crystal	case	functional	shortest adsorbate-to-substrate C–Ru bond distance [Å]	adsorbate C–O bond length [Å]
next CO adsorbed on the (0001) face of ruthenium with an existing adlayer of 7.9 CO/nm²	1.02 nm² cell	rev-vdW-DF2	2.04	1.18